Simulation summary

monoclinic SnSb₃Te₆ [Cm, No. 8] by r2SCAN+rVV10 → DOS at the Fermi level 0.31 per eV per atom
CeCuGe [P63/mmc] by r2SCAN → DOS at the Fermi level 0.29 per eV per atom
orthorhombic Cu₂Pd₆Ni [Fmmm, No. 69] by r2SCAN → DOS at the Fermi level 0.62 per eV per atom
tetragonal Ni₉NbSb₂ [P4/mmm, No. 123] by r2SCAN → DOS at the Fermi level 0.47 per eV per atom
YbFe2O4 [C2/m] by r2SCAN+U → DOS at the Fermi level 0.68 per eV per atom
hexagonal Ir₂La₂Te [P6₃/mmc, No. 194] by r2SCAN+rVV10 → DOS at the Fermi level 0.27 per eV per atom
monoclinic Ir₂Rh₆Nb [C2/m, No. 12] by r2SCAN → DOS at the Fermi level 1.03 per eV per atom
tetragonal GaRuY₂ [P4/mmm, No. 123] by r2SCAN → DOS at the Fermi level 0.47 per eV per atom